LDA run on Co-Ag compound CoAg, (11-20) slab, about 8 Å thick ({110} on the underlying cubic axes), with Ru for the outermost Ag finished: electronic DOS in a window of about ±0.2 eV centered on the Fermi energy = 1.378 states/eV per atom, spin polarization near the Fermi level = -72.75 %, highest spin magnetic moment among all atomic sites = 1.914 Bohr magnetons
LDA run on PtNiSi2 (platinum nickel silicide) [P4mm], (110) slab, 6.9 Å film (remark: doubtful) finished: electronic DOS in a window of about ±0.2 eV centered on the Fermi energy = 0.247 states/eV per atom
PBE run on Nb-Mo compound NbMo5 [Cmmm], (010) slab, 4.5 Å film finished: electronic DOS in a window of about ±0.2 eV centered on the Fermi energy = 1.027 states/eV per atom
PBEsol run on Pt-Au compound PtAu [R-3m] finished: electronic DOS in a window of about ±0.2 eV centered on the Fermi energy = 0.578 states/eV per atom, ⟨vF⟩ = 6.578 10⁵ m/s
PBE run on TiSiGe [F222] finished: electronic DOS in a window of about ±0.2 eV centered on the Fermi energy = 0.361 states/eV per atom
r2SCAN run on PdCo2Si6 (palladium cobalt silicide) [P-3m1], (10-10) slab, 13.1 Å film finished: electronic DOS in a window of about ±0.2 eV centered on the Fermi energy = 0.323 states/eV per atom
PBE run on Ti-W compound TiW2 [C2/m], (100) slab, 11.8 Å film finished: electronic DOS in a window of about ±0.2 eV centered on the Fermi energy = 1.103 states/eV per atom
rev-vdW-DF2 run on NbWS2Te2 [Cm] finished: electronic DOS in a window of about ±0.2 eV centered on the Fermi energy = 0.729 states/eV per atom
LDA run on silver [R-3m] finished: electronic DOS in a window of about ±0.2 eV centered on the Fermi energy = 0.273 states/eV per atom, ⟨vF⟩ = 13.55 10⁵ m/s
r2SCAN run on ordered CdS0.5Se0.5 [R-3m], (11-20) slab, 5.9 Å film (remark: doubtful) finished: electronic DOS in a window of about ±0.2 eV centered on the Fermi energy = 0.281 states/eV per atom
LDA run on α-molybdenum disilicide [I4/mmm], (001) slab, 11.7 Å film finished: electronic DOS in a window of about ±0.2 eV centered on the Fermi energy = 0.339 states/eV per atom
LDA run on Mn-Ni-Al compound MnNi2Al [Fm-3m], (110) slab, 6.1 Å film finished: electronic DOS in a window of about ±0.2 eV centered on the Fermi energy = 0.638 states/eV per atom, spin polarization near the Fermi level = -18.15 %, highest spin magnetic moment among all atomic sites = 3.649 Bohr magnetons